At the transition-state theory with Eckart tunneling on r2SCAN-D4//ωB97X-D3(BJ) level, the reaction of Ta(CH₃)₃Cl₂ with CH₃CH₂OH to form Ta(CH₃CH₂O)(CH₃)₃Cl and HCl in the gas phase (remark: the same calculation in ωB97M-V missed its lab check on rates) shows a log10 of the high-pressure-limit rate constant (cm³ molecule⁻¹ s⁻¹) at 100 °C of -16.3, a log10 of the high-pressure-limit rate constant (cm³ molecule⁻¹ s⁻¹) at 200 °C of -16.0, a log10 of the high-pressure-limit rate constant (cm³ molecule⁻¹ s⁻¹) at 300 °C of -15.8 and a log10 of the high-pressure-limit rate constant (cm³ molecule⁻¹ s⁻¹) at 400 °C of -15.6. According to r2SCAN+rVV10//rev-vdW-DF2, *CHCCHCHCHO + *O → *CHCCHCHCO + *OH on Pt(111) (remark: the same calculation in rev-vdW-DF2 missed its lab check) has an activation energy E_a (reference: reactants adsorbed separately) of 1.65 eV. At the CCSD(T)//ωB97X-D3(BJ) level, F + Al(CH₃)₃ → HF + Al(CH₂)(CH₃)₂ (abstraction, gas phase) shows a ΔH of reaction at 298 K of -158.3 kJ mol⁻¹. According to ωB97M-V//ωB97X-D3(BJ), gaseous YCl2(NEt2) (name: dichloro(diethylamido)yttrium) (remark: not checked against measurements) has a vertical ionization potential of 8.09 eV, an adiabatic ionization energy of 7.57 eV, a vertical electron affinity of 0.09 eV, an adiabatic electron affinity (rearranged anion) of 0.90 eV and an E(neutral) − E(anion) at the rearranged anion geometry of 1.11 eV. At the HSE06 level, Sn on Si's site next to interstitial Cr in diamond cubic Si (Fd-3m) (charge +1, spin 5/2, about C2v symmetry, nucleus: Cr with 9 Si at 2.48 to 2.78 Å and 1 Sn at 2.84 Å, part of the defect and with the most spin) (remark: transition-metal guests' couplings missed their lab check; the orbital term is left out, and may be large) shows an isotropic ⁵³Cr hyperfine coupling constant of 17.5 MHz and an axial part (A∥ − A_iso)/2 of the ⁵³Cr hyperfine tensor of -0.04 MHz. At the rev-vdW-DF2 level, the decomposition of CH₃CH₂OH* into CH₃CH₂O* and H* over Ru(0001) with MeCp preadsorbed at 1.9 × 10¹⁴ cm⁻² (slab cell with a surface area of 1.59 nm²) (remark: this method missed its lab check on clean surfaces' barriers; any barrier to entering the layer is left out) shows an apparent activation barrier, referenced to the gas-phase reactant of -0.22 eV. According to r2SCAN+rVV10, a wurtzite AlN(0001) capacitor with short-circuited Pt(111) electrodes (8 cation planes thick, fcc Pt strained to fit the film, abrupt single-domain model, with 1/3 N removed and 1/3 O added for each outermost cation at its top interface, polarized toward the top interface) (remark: not checked against measurements; an electrode reconstructed) has an out-of-plane zero-field polarization of the structure at the film center, relative to the layered hexagonal phase of 133.0 μC cm⁻², a displacement field D in the middle of the film of 131.1 μC cm⁻² and an ε_zz at the film center (relative to bulk at the same in-plane lattice) of -0.1 %. According to rev-vdW-DF2, the surface reaction HCOOH(ads) → CHOH(ads) + O(ads) on Cp-covered Rh(111) (1.9 Cp nm⁻²) (slab cell with a surface area of 1.57 nm²) (remark: this method missed its lab check on clean surfaces' barriers; the clean surface's cell may differ in width) has a change in transition-state energy from the clean surface, with both energies relative to the gas of -0.06 eV.